- Li3MnV(P2O7)2 (space group P1): r²SCAN+U shifted to the HSE06 gap long-wavelength limit of the optical refractive index n∞ 1.62, ε_inf 2.62, n at 589 nm 1.64, birefringence in the long-wavelength limit 0.044, 589 nm birefringence 0.055, Abbe's number 43
- rhombohedral Rb2Mg3NbF12 (space group R-3m): r²SCAN shifted to the HSE06 gap long-wavelength limit of the optical refractive index n∞ 1.42, ε_inf 2.01, n at 589 nm 1.43, birefringence in the long-wavelength limit 0.001, 589 nm birefringence 0.001, photon energy hν at the 1 per micron onset of direct absorption 6.63 eV
- triclinic C30H26Cu3N4O10 (space group P-1): r²SCAN+rVV10 shifted to the HSE06 gap long-wavelength limit of the optical refractive index n∞ 1.94, ε_inf 3.75, n at 589 nm 2.14, birefringence in the long-wavelength limit 0.622, 589 nm birefringence 0.940, photon energy hν at the 1 per micron onset of direct absorption 2.16 eV
- monoclinic CsRbCl6 (space group P2/m): r²SCAN+rVV10 shifted to the HSE06 gap long-wavelength limit of the optical refractive index n∞ 1.95, ε_inf 3.81, n at 589 nm 2.05, birefringence in the long-wavelength limit 0.917, 589 nm birefringence 1.095, photon energy hν at the 1 per micron onset of direct absorption 3.85 eV
- trigonal KInCl3 (space group P-3): r²SCAN+rVV10 shifted to the HSE06 gap long-wavelength limit of the optical refractive index n∞ 1.78, ε_inf 3.18, n at 589 nm 1.83, birefringence in the long-wavelength limit 0.076, 589 nm birefringence 0.108, Abbe's number 22
- monoclinic AgPtH2Cl8 (space group C2/m): r²SCAN+rVV10 shifted to the HSE06 gap long-wavelength limit of the optical refractive index n∞ 2.31, ε_inf 5.32, birefringence in the long-wavelength limit 0.715, 589 nm birefringence 1.754, photon energy hν at the 1 per micron onset of direct absorption 1.24 eV, theoretical onset–gap separation (E_onset − E_gap) 0.10 eV
- LiAgMgBr4 (space group Imma): r²SCAN+rVV10 shifted to the HSE06 gap long-wavelength limit of the optical refractive index n∞ 1.87, ε_inf 3.50, n at 589 nm 1.91, birefringence in the long-wavelength limit 0.023, 589 nm birefringence 0.024, Abbe's number 30
- triclinic C6H10Br2HgN2S4 (space group P-1): r²SCAN+rVV10 shifted to the HSE06 gap long-wavelength limit of the optical refractive index n∞ 1.94, ε_inf 3.77, n at 589 nm 2.01, birefringence in the long-wavelength limit 0.268, 589 nm birefringence 0.306, Abbe's number 18
- orthorhombic Cs2NiCrS4 (space group Fddd): r²SCAN+rVV10 shifted to the HSE06 gap long-wavelength limit of the optical refractive index n∞ 2.56, ε_inf 6.55, n at 589 nm 3.04, birefringence in the long-wavelength limit 0.757, 589 nm birefringence 2.285, photon energy hν at the 1 per micron onset of direct absorption 1.18 eV
- FePaF6 (space group Immm): r²SCAN+U shifted to the HSE06 gap long-wavelength limit of the optical refractive index n∞ 1.43, ε_inf 2.04, n at 589 nm 1.44, birefringence in the long-wavelength limit 0.008, 589 nm birefringence 0.009, Abbe's number 61
- trigonal CeCuSbH (space group P3m1): r²SCAN shifted to the HSE06 gap long-wavelength limit of the optical refractive index n∞ 4.00, ε_inf 16.0, n at 589 nm 4.82, birefringence in the long-wavelength limit 0.059, 589 nm birefringence 0.336, photon energy hν at the 1 per micron onset of direct absorption 1.26 eV
- monoclinic CsTlNiBr4 (space group P21/m): r²SCAN+U+rVV10 shifted to the HSE06 gap long-wavelength limit of the optical refractive index n∞ 1.93, ε_inf 3.71, n at 589 nm 1.99, birefringence in the long-wavelength limit 0.075, 589 nm birefringence 0.086, Abbe's number 18
- monoclinic CsRbAt2O6 (space group Pm): r²SCAN shifted to the HSE06 gap with spin–orbit coupling long-wavelength limit of the optical refractive index n∞ 2.21, ε_inf 4.89, n at 589 nm 2.41, birefringence in the long-wavelength limit 0.172, 589 nm birefringence 0.249, photon energy hν at the 1 per micron onset of direct absorption 1.86 eV
- monoclinic KBeH3 (space group P21/c): r²SCAN shifted to the HSE06 gap long-wavelength limit of the optical refractive index n∞ 1.58, ε_inf 2.50, n at 589 nm 1.61, birefringence in the long-wavelength limit 0.018, 589 nm birefringence 0.021, Abbe's number 34
- monoclinic RbFeScF6 (space group C2): r²SCAN+U shifted to the HSE06 gap long-wavelength limit of the optical refractive index n∞ 1.43, ε_inf 2.05, n at 589 nm 1.44, birefringence in the long-wavelength limit 0.017, 589 nm birefringence 0.018, Abbe's number 69
- monoclinic C8H10Mn3N8O10 (space group P21/c): r²SCAN+rVV10 shifted to the HSE06 gap long-wavelength limit of the optical refractive index n∞ 1.73, ε_inf 3.00, n at 589 nm 1.77, birefringence in the long-wavelength limit 0.305, 589 nm birefringence 0.335, Abbe's number 24